First-principles data

1. Ta2CS (P3m1): r2SCAN density 10.99 g/cm³, cohesive energy 7.43 eV/atom, states at Fermi level 0.206 per eV per atom
2. S$_{2}$Ta$_{3}$ (Aem2): r2SCAN density 11.00 g/cm³, energy above competing phases -45 meV/atom, cohesive energy 6.84 eV/atom, states at Fermi level 0.07 per eV per atom
3. K$_{2}$N$_{4}$Zn (C2/m): r²SCAN+rVV10 density 2.64 g/cm³, energy above competing phases 105 meV/atom, cohesive energy 3.38 eV/atom
4. Ni3In6Te (Fmm2): r2SCAN density 8.32 g/cm³, energy above competing phases 131 meV/atom, cohesive energy 3.20 eV/atom, states at Fermi level 0.36 per eV per atom
5. SSeW (C2/m): r²SCAN+rVV10 density 8.38 g/cm³, energy above competing phases 1 meV/atom, cohesive energy 5.49 eV/atom
6. Al20AsN19 (Pm): r2SCAN density 3.37 g/cm³, energy above competing phases 90 meV/atom, cohesive energy 5.63 eV/atom
7. Au$_{9}$Hf (C2/m): r2SCAN density 18.25 g/cm³, energy above competing phases 19 meV/atom, cohesive energy 3.91 eV/atom, states at Fermi level 0.34 per eV per atom
8. CaO$_{32}$SSc$_{7}$V$_{7}$ (I222): HSE06 density 3.69 g/cm³, energy above competing phases 23 meV/atom
9. Mn$_{3}$NaO$_{12}$Ta$_{2}$Ti$_{2}$ (P$\bar{1}$): r2SCAN density 6.33 g/cm³, energy above competing phases 51 meV/atom, cohesive energy 6.25 eV/atom, states at Fermi level 0.15 per eV per atom
10. CdInO(BO3) (Pnma): r2SCAN density 6.04 g/cm³, energy above competing phases 2 meV/atom, cohesive energy 5.00 eV/atom
11. Ta4BeB7 (P63/mmc): r2SCAN density 12.07 g/cm³, energy above competing phases 31 meV/atom, cohesive energy 7.29 eV/atom, states at Fermi level 0.23 per eV per atom
12. Ni5Si3 (Pbam): r2SCAN density 7.36 g/cm³, energy above competing phases 52 meV/atom, cohesive energy 5.11 eV/atom, states at Fermi level 0.51 per eV per atom
13. O$_{32}$Rh$_{16}$Sr$_{5}$ (Cm): r2SCAN density 5.80 g/cm³, energy above competing phases 76 meV/atom, cohesive energy 4.85 eV/atom, states at Fermi level 0.23 per eV per atom
14. AgFeSe$_{2}$ (Pna2$_{1}$): r2SCAN density 5.54 g/cm³, energy above competing phases 9 meV/atom, cohesive energy 3.46 eV/atom
15. Br$_{48}$Cu$_{8}$MoScTl$_{22}$ (P$\bar{1}$): r²SCAN+U+rVV10 density 6.42 g/cm³, energy above competing phases 19 meV/atom
16. K$_{3}$Po$_{3}$Sn (P2$_{1}$/c): r²SCAN+rVV10 density 4.89 g/cm³, energy above competing phases -39 meV/atom, cohesive energy 2.76 eV/atom
17. CuInSe2 (Cmmm): r²SCAN+rVV10 density 5.48 g/cm³, energy above competing phases 62 meV/atom, cohesive energy 3.52 eV/atom, states at Fermi level 0.00 per eV per atom [measured: CuInSe2 (I-42d): cohesive energy 3.239 eV per atom (heat of atomization); CuInSe2 (chalcopyrite, I-42d): density 5.77 g/cm³]
18. Sb$_{2}$Te$_{20}$Tm$_{11}$ (P2/m): r²SCAN+rVV10 density 7.01 g/cm³, energy above competing phases 27 meV/atom, states at Fermi level 0.25 per eV per atom
19. LiZn2Al2AsS4 (C2): r2SCAN density 3.23 g/cm³, energy above competing phases 11 meV/atom, cohesive energy 3.74 eV/atom
20. Y4Zr5W2C8 (C2/m): r2SCAN density 6.78 g/cm³, cohesive energy 7.04 eV/atom, states at Fermi level 0.368 per eV per atom
21. As$_{4}$Be$_{8}$CdKNi$_{12}$ (Pmmm): r2SCAN density 6.13 g/cm³, energy above competing phases 66 meV/atom, cohesive energy 4.20 eV/atom, states at Fermi level 0.42 per eV per atom
22. Al$_{5}$Cs$_{2}$Ru$_{12}$Sb$_{2}$Zr$_{9}$ (P$\bar{4}$m2): PBEsol density 7.67 g/cm³, energy above competing phases 47 meV/atom, states at Fermi level 0.68 per eV per atom
23. F$_{4}$Li$_{2}$Mg (P4$_{1}$22): r2SCAN density 2.71 g/cm³, energy above competing phases 17 meV/atom, cohesive energy 4.64 eV/atom
24. N$_{2}$Re$_{5}$Ru (Pmc2$_{1}$): r2SCAN density 18.22 g/cm³, energy above competing phases 25 meV/atom, cohesive energy 6.77 eV/atom, states at Fermi level 0.41 per eV per atom
25. BeF$_{4}$Hg (P2$_{1}$/c): r2SCAN density 6.82 g/cm³, energy above competing phases 16 meV/atom, cohesive energy 3.84 eV/atom
26. BCaO$_{6}$SiY (Cm): r2SCAN density 3.63 g/cm³, energy above competing phases 41 meV/atom, cohesive energy 6.70 eV/atom
27. NbO$_{7}$Y$_{3}$ (Imma): r2SCAN density 5.31 g/cm³, energy above competing phases 61 meV/atom, cohesive energy 7.11 eV/atom
28. PbS$_{4}$Sr$_{3}$ (R$\bar{3}$m): r2SCAN density 4.53 g/cm³, energy above competing phases 14 meV/atom, cohesive energy 4.50 eV/atom
29. HfNO (P$\bar{3}$m1): r2SCAN density 10.23 g/cm³, cohesive energy 6.91 eV/atom
30. N$_{4}$Si$_{3}$ (P2/m): r2SCAN density 2.98 g/cm³, energy above competing phases 55 meV/atom, cohesive energy 5.96 eV/atom [measured: N4Si3 (phase not stated): density 3.1 g/cm³ (bulk); N4Si3 (α, P31c): cohesive energy 3993.2 kJ/mol]
31. Tl2Ti2O7 (Fd-3m): r²SCAN+U density 7.85 g/cm³, energy above competing phases 78 meV/atom, states at Fermi level 0.03 per eV per atom
32. Au$_{3}$Co$_{2}$Nb$_{3}$ (P2/m): r2SCAN density 12.76 g/cm³, energy above competing phases 113 meV/atom, cohesive energy 4.91 eV/atom, states at Fermi level 0.61 per eV per atom